According to r²SCAN+rVV10, Ge2Sc2S2Te3 in R3m has a wavenumber of the lowest-lying optical phonon at the Brillouin zone centre (negative if imaginary) of 41.17 1/cm.